Calculated properties

gas-phase reaction Ru(EtCp)Et(CO)2 → Ru(EtCp)(CO)2 + Et; CCSD(T)//PBE0-D3(BJ) (remark: not checked against measurements); BDE_298 231.4 kJ mol⁻¹